{"formula": "N-adsorbed Cu(100) (θ = 7.9 N/nm², initially adsorbate-free surface)", "case": "reaction NH3(g) → N(surface) + 3/2 H2(g), lateral cell area of 1.01 nm²", "xc": "r²SCAN+rVV10", "remark": "this method missed its lab check", "average reaction energy from zero to this coverage [eV]": 1.05}
{"formula": "Ta2C", "sg": "P-3m1", "case": "Ag on Ta's site, rich limits set by the pure elements or spontaneous vacancies, ignoring other compounds", "xc": "RPBE on r²SCAN geometries", "remark": "not checked against measurements", "E_sol(Ag), Ta-rich, μ_Ag = E_bulk(Ag) [eV]": 3.88, "E_sol(Ag), C-rich, μ_Ag = E_bulk(Ag) [eV]": 2.89}
{"formula": "formation of 2 OH* from H2O* and O* on the Si-terminated (110) facet of Mo5Si3", "xc": "r²SCAN+rVV10//rev-vdW-DF2", "remark": "the same calculation in rev-vdW-DF2 missed its lab check", "activation barrier from reactants adsorbed at infinite separation [eV]": 0.48}
{"formula": "Ge–Si oxidation reaction between HO2⁻ and the GeH2(SiH3)–SiH3 molecular cluster model of SiGe in aqueous solution", "case": "1 further explicit water, etchant at 1 mol/L, multistep oxidation", "xc": "PBE0-D3(BJ)/SMD//B3LYP-D4", "remark": "this method missed its lab check; with so few waters the separated reactants lie too high, so the etchant seems too reactive; ωB97M-V's barriers for Ge and SiGe are far above those from measured etch rates", "free energy of activation ΔG_act (25 °C, max. rise from reactants or any prior minimum) [kJ/mol]": 31.0, "log10 k (Eyring, per bond, k in s⁻¹, 25 °C, 1 M etchant)": 7.4}
{"formula": "zincite (zinc oxide)", "case": "vacancy-vacancy pair (V(O)–V(O)), most stable configuration of each charge state", "xc": "DFT-HSE06", "remark": "the pair may not be bound; not checked against measurements", "lowest eigenvalue of the elastic dipole tensor in charge state 0 (positive for lattice expansion) [eV]": -14.3, "median of the three elastic dipole tensor eigenvalues for the defect with charge 0 (positive when the crystal tends to expand) [eV]": -14.0, "maximum eigenvalue of the elastic dipole tensor Pij for q = 0 (positive = expansive) [eV]": -12.0}
{"formula": "ionizing collision of an electron with a free SrI2 molecule producing SrI + I⁺ + 2e", "xc": "PBE0-D3(BJ)//ωB97X-D3(BJ)", "remark": "not checked against measurements", "thermochemical threshold at 0 K [eV]": 13.98}
{"formula": "rutile TiO2 with 1 In for Ti and 1 interstitial Li in 8 formula units", "case": "lowest arrangement found, stress-free, space group P1, the ideal rutile cell's axes a ≤ b", "xc": "PBEsol on r²SCAN+rVV10 geometries", "remark": "not checked against measurements", "mean Z*aa(O) [e]": -2.65, "site-averaged b-axis Born effective charge of oxygen [e]": -2.84, "average dynamical effective charge of oxygen in the c direction [e]": -3.35, "mean Z*aa(Li) [e]": 0.94, "site-averaged b-axis Born effective charge of lithium [e]": 1.13, "average dynamical effective charge of lithium in the c direction [e]": 0.89}
{"formula": "free-standing (001) slab of polar orthorhombic (Pca21) HfO2 with 6 cation layers", "case": "polar axis c, 1×2 cell, with 2 × (OH⁻ added on the positive face and H⁺ added on the negative face), doped with 1 Al for Hf and 1 interstitial H per 52 Å² cell, dopants in the outermost cation layer at the polarization's positive face", "xc": "one-shot HSE06 on r²SCAN+rVV10 orbitals and geometries", "remark": "not checked against measurements; sensitive to the arrangement of H; the k-mesh can miss a band edge", "IE (positive polar face) [eV]": 7.41, "ionization potential (IP) of the negative polar face [eV]": 6.63, "P+ surface electron affinity [eV]": 2.09, "EA of the negatively polarized surface [eV]": 1.32, "theoretical band gap (counting any surface states) [eV]": 5.3}